| Formula | System | Functional | Remark | C_Q (e²qQ/h) of ¹⁷O [MHz] |
|---|---|---|---|---|
| amorphous InGaZnO4 of low density (5.24 g/cm³) | O atom (bonded to 2 In, 1 Ga and 1 Zn at 2.05 to 2.18 Å), defect-free, quenched sample 6 | r2SCAN with semicore states | such values missed their lab check; a learned potential made the glass | -1.95 |